crystal, symmetry, theory, result
Cd2K2SeS2, No. 12, r²SCAN+rVV10, energy of formation -1.03 eV/atom
NpYBr6, No. 5, r²SCAN+rVV10, electron mass (along a) 11 m_e
L12 Rh3Ta, -, r²SCAN, field gradient Vzz (Ta) 0.00 ×10²¹ V/m²; field gradient Vzz (Rh) -3.17 ×10²¹ V/m²; field gradient's asymmetry (Rh) 0.00
Rh2Ni2La3As4, No. 164, r²SCAN, plasma frequency 3.28 eV; rms Fermi velocity 4.25 ×10⁵ m/s; resistivity times mean free path 20.6 ×10⁻¹⁶ Ω m²; lowest plasma frequency 0.59 eV; highest plasma frequency 3.99 eV; resistivity times mean free path along best axis 13.9 ×10⁻¹⁶ Ω m²
In3AuPt2La3, No. 189, r²SCAN, plasma frequency 3.23 eV; rms Fermi velocity 4.38 ×10⁵ m/s; resistivity times mean free path 22.9 ×10⁻¹⁶ Ω m²; lowest plasma frequency 2.15 eV; highest plasma frequency 4.70 eV; resistivity times mean free path along best axis 11.1 ×10⁻¹⁶ Ω m²
C12H10O2, No. 2, r²SCAN+rVV10, distance to the next valence band 0.18 eV
Pb3Bi2S6, C2/m, r²SCAN+rVV10, bulk modulus 51 GPa
Pt2Mg3Sr, No. 12, r²SCAN, states at the Fermi level 0.38 per eV per atom
MoBr2Cl2, C2/m, HSE, calculated least direct gap 1.27 eV
VRb3TeSe3, No. 160, r²SCAN+rVV10, mean Bader basin volume (Rb) 29.6 Å³; mean Bader basin volume (V) 11.4 Å³; mean Bader basin volume (Te) 50.8 Å³; mean Bader basin volume (Se) 42.8 Å³
BiAg5Ba6, No. 71, r²SCAN, mean Bader basin volume (Ba) 30.4 Å³; mean Bader basin volume (Ag) 38.5 Å³; mean Bader basin volume (Bi) 48.9 Å³
Bi3Te, No. 59, r²SCAN+rVV10, states at Fermi level with spin-orbit coupling 0.48 per eV per atom